| formula | space group | case | functional | remark | result |
|---|---|---|---|---|---|
| tetragonal AsAu$_{2}$Bi | I$\bar{4}$2d | lattice parameters set to Tl$_{2}$AsBi values | PBEsol | - | electronic density of states near the Fermi level (within about 0.2 eV) 0.830 states/eV per atom |
| orthorhombic Nb$_{2}$Ti | Cmcm | - | PBEsol | - | electronic density of states near the Fermi level (within about 0.2 eV) 1.532 states/eV per atom |
| Zr2B3 | Cmcm | - | HSE06 | - | electronic density of states near the Fermi level (within about 0.2 eV) 0.266 states/eV per atom; Voigt–Reuss–Hill shear modulus 203.8 GPa; Hill Young's modulus E$_{H}$ 466.4 GPa; Poisson's ratio (Voigt–Reuss–Hill average) 0.144; longitudinal sound velocity v$_{l}$ (polycrystalline) 8.865 km s⁻¹; transverse wave speed c$_{T}$ in a polycrystalline solid 5.716 km s⁻¹ |
| LaAuZn2Si | Imm2 | - | SCAN | - | electronic density of states near the Fermi level (within about 0.2 eV) 0.332 states/eV per atom |
| tetragonal Mn$_{2}$Sn$_{2}$Tm | I4/mmm | lattice parameters set to TmMn$_{2}$Ge$_{2}$ values | HSE06 | - | electronic density of states near the Fermi level (within about 0.2 eV) 0.226 states/eV per atom; spin polarization near the Fermi level -27.76 %; highest spin moment of any atom 3.899 Bohr magnetons |
| bcc antimony | - | external pressure of 4 GPa | HSEsol | - | electronic density of states near the Fermi level (within about 0.2 eV) 0.494 states/eV per atom; mean carrier speed at the Fermi energy 17.58 10⁵ m/s |
| tetragonal AgAl$_{5}$Ti$_{4}$ | P4/mmm | - | HSE06 | - | electronic density of states near the Fermi level (within about 0.2 eV) 0.399 states/eV per atom |
| Ba2Cu2AsSbF2 | P4mm | +2.4% biaxial strain in the (001) plane, other dimensions held | PBEsol | - | electronic density of states near the Fermi level (within about 0.2 eV) 0.356 states/eV per atom; average in-plane stress (tensile positive) 3.081 GPa |
| orthorhombic In$_{3}$Sn$_{5}$ | Pmmm | - | r²SCAN | - | electronic density of states near the Fermi level (within about 0.2 eV) 0.460 states/eV per atom |
| tetragonal Au$_{4}$CoZr$_{5}$ | P4/mmm | - | r²SCAN | doubtful | electronic density of states near the Fermi level (within about 0.2 eV) 0.822 states/eV per atom |
| monoclinic Co$_{3}$Ir$_{2}$Si$_{5}$ | C2/m | +0.8% [100] uniaxial strain | PBEsol | - | electronic density of states near the Fermi level (within about 0.2 eV) 0.516 states/eV per atom; energy relative to the unstrained structure 0.326 meV per atom; uniaxial stress (tension positive) 1.120 GPa |
| tetragonal SSe$_{4}$Y$_{5}$ | I4/mmm | - | HSE06 | - | electronic density of states near the Fermi level (within about 0.2 eV) 0.413 states/eV per atom |
| fcc Ir | Fm-3m | - | WC | - | electronic density of states near the Fermi level (within about 0.2 eV) 0.918 states/eV per atom; mean carrier speed at the Fermi energy 7.873 10⁵ m/s |
| trigonal Cu$_{2}$Ni$_{7}$ | P$\bar{3}$1m | external pressure of 8 GPa | HSE06 | doubtful: the cells may be in different spin or electronic states, so their differences needn't come from the stated change | electronic density of states near the Fermi level (within about 0.2 eV) 0.336 states/eV per atom; spin polarization near the Fermi level -33.37 %; highest spin moment of any atom 0.871 Bohr magnetons |
| RhNi2Cu2Al5 | P4mm | +1% biaxial strain in the (001) plane, other dimensions held | AM05 | - | electronic density of states near the Fermi level (within about 0.2 eV) 0.364 states/eV per atom |
| trigonal CrN$_{3}$NbTa | P3m1 | - | r²SCAN | - | electronic density of states near the Fermi level (within about 0.2 eV) 0.373 states/eV per atom; spin polarization near the Fermi level -12.73 %; highest spin moment of any atom 2.342 Bohr magnetons |